Computed values

At the DFT-PBE level, In5Ga3N8 in P-4 (+1% biaxial strain in the (001) plane) shows a volume of 14.4 Å³/atom.
According to DFT-PBEsol, Ca5 Cd1 O6 in No. 8 (-0.75% [100] uniaxial strain) has a lattice constant a of 11.58 Å, a lattice constant b of 3.968 Å, a lattice constant c of 8.273 Å, a density of 3.573 g/cm³, a mean distance to the nearest neighbour of 2.266 Å and a shortest distance from Ca to its first shell of neighbours of 2.259 Å.
At the RPBE level, alpha-lithium metaaluminate (-0.5% [0001] uniaxial strain) (remark: without LO-TO splitting) shows a top optical phonon of 696 cm-1.
At the MACE-MPA-0 (machine-learned potential) level, Ag1 Rb5 Te3 in No. 189 (at p = 2 GPa) shows a volume of 41.8 Å³/atom.
At the DFT-PBE level, Ag2 Ni1 Sn1 in No. 216 (-1.5% [001] uniaxial strain) shows a volume of 17.1 Å³/atom.
According to DFT-PBEsol, C1 N1 Zr2 in No. 59 has an energy of formation of -1.50 eV/atom.
According to DFT-PBE, Ni4Mn3Al in Im-3m has a density of states within about 0.2 eV of the Fermi level of 0.783 states/eV per atom, a spin polarisation near the Fermi level of -45.83 % and a largest spin moment on one atom of 3.363 μB.
According to PBE+D3, wurtzite AlP in P63mc has a lowest optical phonon at the zone centre (negative if imaginary) of 101.7 cm⁻¹ and a mean electronic relative permittivity of 8.158. Experiment gives AlP (F-43m) an electronic permittivity of 7.54.
At the DFT-r2SCAN level, Hf3 N6 Nb2 Ti1 in No. 12 shows a volume of 11.0 Å³/atom.
According to PET-OMAD-S (machine-learned potential), Cu1 Li1 S1 in No. 216 has an energy of formation of -0.76 eV/atom.
At the revPBE+D3(BJ) level, Mg6 O7 Zn1 in No. 166 (-0.5% (11-20) biaxial strain) shows a calculated band gap of 3.38 eV.
At the DFT-PBEsol level, Cd2 Se1 Te1 in No. 115 shows a lowest optical phonon at the zone centre (negative if imaginary) of 37.48 cm⁻¹.